Computed values

Yb2Ag7 (Cmcm, No. 63); DFT-r2SCAN; mean Bader effective charge Q_B of Yb: 1.38 e; mean Bader effective charge Q_B of Ag: -0.39 e
C13H14Cl2N2O2RuS (P-1, No. 2); r²SCAN+rVV10; ruthenium electric field gradient (V_zz): 12.8 ×10²¹ V/m²; asymmetry parameter of the electric field gradient at Ru: 0.87; absolute value of the nuclear quadrupole coupling constant of ruthenium: 142 MHz; highest-frequency Ru NQR line: 38.4 MHz; sulfur electric field gradient (V_zz): -22.1 ×10²¹ V/m²; asymmetry parameter of the electric field gradient at S: 0.57
C8H8F6N2O4S2 (Cc, No. 9); r²SCAN+rVV10; shortest C–H bond length: 1.07 Å; shortest C–F bond length: 1.33 Å; shortest C–N bond length: 1.33 Å; d_NN(C–C): 1.36 Å; shortest O–S bond length: 1.44 Å
KMnInCl4 (P21/m, No. 11); r²SCAN+U+rVV10; hull distance: 80 meV per atom; ρ: 2.89 g/cm3
La2Ni3AgSn4 (P-4m2, No. 115); DFT-r2SCAN (remark: metallic, and in good metals electrons carry most of the heat); bulk-to-shear modulus ratio: 2.67; longitudinal sound velocity: 4.21 km/s; shear wave velocity: 2.10 km/s; average sound velocity: 2.36 km/s; Debye temperature (Θ_D): 254 K; minimal lattice thermal conductivity (k_min): 0.61 W/(m K)
Pu2Rh3As (R-3m); DFT-r2SCAN; unscreened plasma frequency: 2.83 eV; root-mean-square Fermi velocity: 2.53 ×10⁵ m/s; product of resistivity and mean free path: 17.9 ×10⁻¹⁶ Ω m²; minimum plasma frequency: 2.65 eV; largest principal plasma frequency: 3.18 eV; ρ × λ (best axis): 13.9 ×10⁻¹⁶ Ω m²
MoAlSi (P3212); DFT-r2SCAN; unscreened plasma frequency: 2.98 eV; root-mean-square Fermi velocity: 2.92 ×10⁵ m/s; product of resistivity and mean free path: 18.0 ×10⁻¹⁶ Ω m²; minimum plasma frequency: 2.43 eV; largest principal plasma frequency: 3.84 eV; ρ × λ (best axis): 11.9 ×10⁻¹⁶ Ω m²
YAuGa (C2/m, No. 12); DFT-r2SCAN; formation energy per atom: -0.89 eV atom⁻¹